Simulation summary

We ran DFT (r2SCAN) on Lu₆Ir₂Al (space group Immm, no. 71) and found that its mass density is 11.44 g/cm³, its E_compound − E_competing phases is 25 meV atom⁻¹, its cohesive energy is 5.53 eV/atom and its total DOS at the Fermi energy is 0.77 per eV per atom.
We ran DFT (r2SCAN) on NaCuS (space group P6₃/mmc, no. 194) and found that its mass density is 3.71 g/cm³, its E_compound − E_competing phases is 12 meV atom⁻¹ and its cohesive energy is 3.44 eV/atom.
When Fe₂Se₃ (space group C2/m, no. 12) is calculated with DFT (r2SCAN), the mass density is 4.39 g/cm³ and the cohesive energy is 3.70 eV/atom.
We ran DFT (r2SCAN) on CoV2O6 (space group P21/c) and found that its mass density is 4.79 g/cm³, its E_compound − E_competing phases is 24 meV atom⁻¹ and its cohesive energy is 5.67 eV/atom.
When half-Heusler HfCoSb (space group F-43m) is calculated with DFT (PBE), the mass density is 10.66 g/cm³ and the cohesive energy is 5.39 eV/atom.
When Ba4B2ON4 (orthorhombic) is measured, the density is 5.081 g/cm³ (calculated from X-ray cell). We ran DFT (r2SCAN) on Ba₄B₂ON₄ (space group Cmce, no. 64) and found that its mass density is 5.06 g/cm³, its E_compound − E_competing phases is -2 meV atom⁻¹ and its cohesive energy is 5.37 eV/atom.
When FePtGe₂ (space group P2₁/m, no. 11) is calculated with DFT (r2SCAN), the mass density is 10.93 g/cm³, the E_compound − E_competing phases is 51 meV atom⁻¹, the cohesive energy is 4.76 eV/atom and the total DOS at the Fermi energy is 0.27 per eV per atom.
We ran DFT (r2SCAN) on BeThO₃ (space group Pm3̄m, no. 221) and found that its mass density is 9.94 g/cm³, its E_compound − E_competing phases is 395 meV atom⁻¹ and its cohesive energy is 6.96 eV/atom.
We ran DFT (PBE) on BaFe2OS2 (space group Pmmn) and found that its mass density is 4.58 g/cm³, its E_compound − E_competing phases is 37 meV atom⁻¹ and its cohesive energy is 4.75 eV/atom.
We ran DFT (r2SCAN) on BaCoO₂ (space group P3₁21, no. 152) and found that its mass density is 5.72 g/cm³, its E_compound − E_competing phases is 12 meV atom⁻¹ and its cohesive energy is 5.12 eV/atom.
We ran r2SCAN+rVV10 on SrBr₂·2H₂O (space group C2/m, no. 12) and found that its mass density is 2.88 g/cm³, its E_compound − E_competing phases is 53 meV atom⁻¹ and its cohesive energy is 3.72 eV/atom.
We ran DFT (r2SCAN) on TaRuSb (space group F-43m) and found that its mass density is 11.51 g/cm³, its E_compound − E_competing phases is -150 meV atom⁻¹ and its cohesive energy is 6.06 eV/atom.
When Zr13Co14Pb7Te6 (space group R3) is calculated with DFT (r2SCAN), the mass density is 9.36 g/cm³, the E_compound − E_competing phases is 7 meV atom⁻¹ and the cohesive energy is 4.79 eV/atom.
We ran DFT (PBEsol) on LaAcAg₂As₄ (space group Cm, no. 8) and found that its mass density is 8.08 g/cm³ and its total DOS at the Fermi energy is 0.17 per eV per atom.
When NaSiBO4 (space group Pc) (no spin) is calculated with DFT (r2SCAN), the mass density is 2.78 g/cm³ and the cohesive energy is 6.04 eV/atom.
We ran r2SCAN+U on K₃Co₂F₇ (space group I4/mmm, no. 139) and found that its mass density is 3.50 g/cm³ and its E_compound − E_competing phases is -1 meV atom⁻¹.